Calculated properties

## YRu6As4 (space group P-6m2), neutral Ru vacancy (12-fold site), supercell size: 33 atoms, reference: pure elements
r2SCAN+D3(BJ) results
remark: doubtful: it includes the strain energy of another functional's geometry
ΔE_f: 0.83 eV

## Mn6N (space group C2/m), neutral Mn vacancy, in the manganese-rich limit, using a cell of 28 atoms
r2SCAN+rVV10 results
remark: doubtful: it includes the strain energy of another functional's geometry
ΔE_f: -3.77 eV

## In8P3AsSb4 (space group Pm), neutral In vacancy (site 7 of 8), 32-atom cell, from the pure elements
r2SCAN+SOC results
remark: doubtful: it includes the strain energy of another functional's geometry
ΔE_f: 3.33 eV

## Zr3Cr2N5 (space group C2/m), neutral Cr vacancy, supercell size: 30 atoms, reference: pure elements
r2SCAN+rVV10 results
ΔE_f: 0.36 eV